Computed values

Calculations on the tetragonal CdSnAs2(100)/cubic AlSb(100) interface, fit 2 with r2SCAN+rVV10 (remark: not checked against measurements) yield a valence-band offset (CdSnAs2 minus AlSb) of -0.12 eV and a conduction-band offset (CdSnAs2 minus AlSb) of -1.38 eV.
With r2SCAN+rVV10 with HSE06 band edges, we obtain for Fd-3m Si(100) on I-42d MgSiAs2(001), fit 3 (remark: this method missed its lab check) a valence-band offset (Si minus MgSiAs2) of 0.50 eV and a conduction-band offset (Si minus MgSiAs2) of -0.14 eV.
With r2SCAN+rVV10 with dielectric-dependent hybrid r2SCAN band edges, we obtain for the tetragonal InGaSb2(112) [zincblende (110)]/tetragonal CdSnAs2(110) interface, fit 2 (remark: not checked against measurements) a valence-band offset (InGaSb2 minus CdSnAs2) of 0.62 eV and a conduction-band offset (InGaSb2 minus CdSnAs2) of 0.49 eV.
Calculations on the cubic VFeSb(110)/cubic LiAlGe(110) interface with r2SCAN+rVV10 with HSE06 band edges yield a valence-band offset (VFeSb minus LiAlGe) of -0.59 eV and a conduction-band offset (VFeSb minus LiAlGe) of 0.53 eV.
With r2SCAN+rVV10 with HSE06 band edges, we obtain for the rhombohedral B(10-11)/trigonal CaMg2As2(0001) interface a valence-band offset (B minus CaMg2As2) of 0.37 eV and a conduction-band offset (B minus CaMg2As2) of 0.58 eV.
Calculations on the trigonal La2O3(0001)/tetragonal BaTiO3(100) interface with r2SCAN+rVV10 with HSE06 band edges yield a valence-band offset (La2O3 minus BaTiO3) of 0.18 eV and a conduction-band offset (La2O3 minus BaTiO3) of 2.17 eV.
Calculations on the trigonal SnS2(0001)/cubic ZnS(111)A interface with r2SCAN+rVV10 with HSE06 band edges yield a valence-band offset (SnS2 minus ZnS) of -1.48 eV and a conduction-band offset (SnS2 minus ZnS) of -2.60 eV.
Calculations on the cubic CaO(100)/orthorhombic ZnGeN2(010) interface with r2SCAN+rVV10 with HSE06 band edges yield a valence-band offset (CaO minus ZnGeN2) of -0.09 eV and a conduction-band offset (CaO minus ZnGeN2) of 1.96 eV.
With r2SCAN+rVV10 with HSE06 band edges, we obtain for I4/m CsAgO(101) on Cmcm Ta3N5(001) a valence-band offset (CsAgO minus Ta3N5) of -0.43 eV and a conduction-band offset (CsAgO minus Ta3N5) of 0.07 eV.
Calculations on the trigonal La2O3(0001)/monoclinic MgWO4(010) interface with r2SCAN+rVV10 with HSE06 band edges yield a valence-band offset (La2O3 minus MgWO4) of 1.73 eV and a conduction-band offset (La2O3 minus MgWO4) of 2.19 eV.
With r2SCAN+rVV10 with HSE06 band edges, we obtain for the tetragonal KGa3(110)/orthorhombic MgB4(100) interface a valence-band offset (KGa3 minus MgB4) of -0.71 eV and a conduction-band offset (KGa3 minus MgB4) of -0.86 eV.
With r2SCAN+rVV10, we obtain for the cubic CuI(110)/tetragonal AgInSe2(110) interface (remark: not checked against measurements) a valence-band offset (CuI minus AgInSe2) of 0.76 eV and a conduction-band offset (CuI minus AgInSe2) of 1.95 eV.